{"compound": "orthorhombic Ga4 Sr3", "space_group": "Immm", "method": "vdW-DF3-opt2", "volume [Å³/atom]": 28.2}
{"compound": "tetragonal Ru2 Si4 Ti1 V1", "space_group": "P4/mmm", "method": "PET-OMat-S (machine-learned potential)", "volume [Å³/atom]": 13.3}
{"compound": "In6ZnGeN8", "space_group": "P-42m", "method": "r²SCAN", "remark": "without LO-TO splitting", "highest zone-center phonon frequency [cm-1]": 672}
{"compound": "monoclinic Ag2 S1 Se3 Si1 Zn1", "space_group": "Cm", "method": "PET-OMat-S (machine-learned potential)", "volume [Å³/atom]": 24.0}
{"compound": "GaGeP", "space_group": "P3m1", "system": "+1.5% shear strain between [0001] and [11-20]", "method": "r²SCAN", "remark": "without LO-TO splitting", "highest zone-center phonon frequency [cm-1]": 378}
{"compound": "orthorhombic Al1 As4 B1 In2", "space_group": "Amm2", "system": "at a pressure of 4 GPa", "method": "B1WC", "calculated band gap [eV]": 0.54}
{"compound": "monoclinic ordered Sn₀.₇₅Ge₀.₂₅Se", "space_group": "Pm", "method": "LDA", "remark": "without LO-TO splitting", "highest zone-center phonon frequency [cm-1]": 202}
{"compound": "MgCdZn2O4", "space_group": "I-4m2", "method": "PBEsol", "remark": "doubtful: the gap is so narrow that the bands may be inverted", "mean electron effective mass [m_e]": 0.20}
{"compound": "cubic Mn4 Rh1 Ta1", "space_group": "F4̄3m", "method": "HSE06", "lowest optical phonon at the zone centre (negative if imaginary) [cm⁻¹]": -110.8}
{"compound": "NbWC", "space_group": "P4/nmm", "method": "mBEEF", "volume [Å³/atom]": 12.8}
{"compound": "monoclinic Ag2 Se3 Sr2", "space_group": "C2/m", "method": "HISS+SOC", "calculated band gap [eV]": 2.13}
{"compound": "rhombohedral ordered In₀.₄Al₀.₆N", "space_group": "R3m", "system": "at a pressure of 10 GPa", "method": "LDA", "calculated smallest direct gap [eV]": 1.075}